Simulation summary

| formula | symmetry | system | theory | remark | result |
|---|---|---|---|---|---|
| Cu-Ag-Al compound Cu4AgAl5 | P4/mmm | +1.2% axial strain in the [110] direction | GGA-PBEsol | - | electronic density of states near the Fermi level (within about 0.2 eV) 0.314 states/eV per atom |
| In3Ga2As5 | P4/mmm | - | r²SCAN | doubtful | electronic density of states near the Fermi level (within about 0.2 eV) 0.338 states/eV per atom |
| Nb-Ir compound NbIr | P4/mmm | under biaxial strain of -1.6% in the (100) plane | GGA-PBEsol | - | electronic density of states near the Fermi level (within about 0.2 eV) 0.773 states/eV per atom; mean magnitude of the group velocity on the Fermi surface 6.400 10⁵ m/s; mean biaxial stress (tension positive) -9.217 GPa |
| scandium cobalt titanium silicide ScCoTiSi2 | C2/m | - | vdW-DF2 | - | electronic density of states near the Fermi level (within about 0.2 eV) 0.614 states/eV per atom |
| Ru-Co compound Ru3Co5 | Pmm2 | - | BEEF-vdW | - | electronic density of states near the Fermi level (within about 0.2 eV) 1.149 states/eV per atom; electron spin polarization in an energy window around E_F 4.71 %; maximum spin magnetic moment on a single atom 1.608 Bohr magnetons |
| Zr2WMo | P4mm | - | BEEF-vdW | - | electronic density of states near the Fermi level (within about 0.2 eV) 1.067 states/eV per atom; mean magnitude of the group velocity on the Fermi surface 3.462 10⁵ m/s |
| VBPO | P4/nmm | - | GGA-PBEsol | - | electronic density of states near the Fermi level (within about 0.2 eV) 0.486 states/eV per atom; electron spin polarization in an energy window around E_F 44.00 %; maximum spin magnetic moment on a single atom 2.077 Bohr magnetons |
| tantalum nitride Ta4N5 | I4/m | under biaxial strain of -3% in the (100) plane | r²SCAN | - | electronic density of states near the Fermi level (within about 0.2 eV) 0.171 states/eV per atom; strain energy 50.16 meV atom⁻¹; mean biaxial stress (tension positive) -24.49 GPa |
| hafnium niobium nitride Hf4NbN4 | I4/m | at 10 GPa | r²SCAN-L | - | electronic density of states near the Fermi level (within about 0.2 eV) 0.306 states/eV per atom |
| Cr-Pd compound CrPd2 | Cmcm | - | r²SCAN | not the ground state | electronic density of states near the Fermi level (within about 0.2 eV) 1.106 states/eV per atom; electron spin polarization in an energy window around E_F 66.29 %; maximum spin magnetic moment on a single atom 3.547 Bohr magnetons |
| Ti3IrPd2Ge2Si | Amm2 | - | MS-B86bl | - | electronic density of states near the Fermi level (within about 0.2 eV) 0.718 states/eV per atom |
| barium ruthenium zinc nitride Ba2RuZnN | P4/mmm | - | GGA-PBEsol | - | electronic density of states near the Fermi level (within about 0.2 eV) 0.520 states/eV per atom; polycrystalline shear modulus in the Voigt-Reuss-Hill approximation 30.28 GPa; aggregate Young's modulus Y (VRH) 78.28 GPa; elastic constant C11 105.4 GPa; elastic constant C12 12.65 GPa; elastic constant C13 26.85 GPa |
| Fe-Ni compound Fe7Ni | Cmmm | under biaxial strain of +3.6% in the (001) plane | WC | - | electronic density of states near the Fermi level (within about 0.2 eV) 1.015 states/eV per atom; electron spin polarization in an energy window around E_F 12.74 %; maximum spin magnetic moment on a single atom 2.458 Bohr magnetons |
| Y-Cu-Zn-Ga compound Y2CuZn4Ga3 | P-4m2 | under biaxial strain of +1% in the (100) plane | GGA-PBEsol | - | electronic density of states near the Fermi level (within about 0.2 eV) 0.357 states/eV per atom; strain energy 1.898 meV atom⁻¹; mean biaxial stress (tension positive) 1.630 GPa |
| strontium iridium gallium oxide SrIrGaO6 | P312 | - | rSCAN | doubtful: the average over energy may be far from the value at the Fermi level itself, and can even change the other way | electronic density of states near the Fermi level (within about 0.2 eV) 0.703 states/eV per atom |
| TiSnS2Se2 | C2/m | under biaxial strain of +1.6% in the (100) plane | r²SCAN | - | electronic density of states near the Fermi level (within about 0.2 eV) 0.197 states/eV per atom |